First-principles data

We ran DFT-r2SCAN on an O atom (bonded to 1 In, 2 Ga and 1 Zn; 3.53 Å from the defect) at interstitial H (charge +1; as a hydroxyl; nearest metals In at 2.5 Å, In at 2.7 Å, Ga at 2.7 Å, Ga at 2.9 Å and In at 3.1 Å) in InGaZnO4 (amorphous) (remark: such values missed their lab check; a learned potential made the glass) and found that its quadrupole coupling C_Q of ¹⁷O is -2.30 MHz and its field-gradient asymmetry η is 0.80.